First-principles data

CuPdSrAsSb [#129] by PET-OMat-S (machine-learned potential) -> mean atomic volume 21.4 Å^3/atom
Pd3Ge [I4/mcm], Cu substituting for Pd (13-fold site), 1 in 24 by DFT (r2SCAN) -> density of states within about 0.4 eV of the Fermi energy 0.281 states/eV per atom
AuCu2In4 [C2/m], (100) surface, 10.7 Å film by hybrid DFT (HSE06) (remark: doubtful) -> density of states within about 0.2 eV of the Fermi energy 0.369 states/eV per atom
Ru₄YLa [#216], neutral Ru vacancy (V(Ru)), 24-atom cell, from the pure elements by r2SCAN+SOC -> E_form 1.23 eV
AlTaTiC [#187], S replacing C (S(C)), 1 in 8 by DFT (r2SCAN) -> ΔE_sub 1.32 eV
In₄HgP₄S [#160], (112̄0)-oriented surface, 6.2 Å film by N12-SX -> theoretical band-gap energy 1.49 eV
ZnMn₄MgSe₆ [#38] by DFT (r2SCAN) -> mean atomic volume 24.0 Å^3/atom
KCO₂H [#63], (1 0 0)-oriented surface, 5.8 Å film by DFT-PBEsol -> electron affinity (EA) 2.17 eV
PdPt₄Fe₅ [#10], (1 1 0)-oriented surface, 4.6 Å film by HSE12s -> E_vac − EF 4.84 eV
InMnTi₂ [#123], Zn replacing In (Zn(In)), 1 in 8 by DFT (r2SCAN) -> density of states within about 0.4 eV of the Fermi energy 0.511 states/eV per atom
Zn₉CaSr₂ [#12] by r2SCAN+SOC -> theoretical band-gap energy 0.00 eV
Y2Ni4ZnGe3 [C222], Cu substituting for Ni (site 2 of 3), 1 in 12 by vdW-DF3-opt1 -> density of states within about 0.4 eV of the Fermi energy 0.633 states/eV per atom
Ag₆TiZr₂Hf₃ [#35] by r2SCAN+SOC -> mean atomic volume 19.1 Å^3/atom
Ba6PdAg5 [C2/m] by DFT (r2SCAN) -> length of lattice vector a 5.702 Å, lattice parameter b 17.06 Å, lattice parameter c 8.139 Å
Al₇Cu₂Y₂Ca [#12], neutral Al vacancy (V(Al)) (7-fold site), 36-atom cell, from the pure elements by DFT (r2SCAN) -> E_form 2.21 eV
Sc4InC2S [P-6m2], (11-20) surface, 8.4 Å film by hybrid DFT (HSE06) -> theoretical band-gap energy 0.00 eV